crystal; symmetry; method; computed band gap [eV]
CsKHgSe2; I-4m2; r2SCAN0; 1.7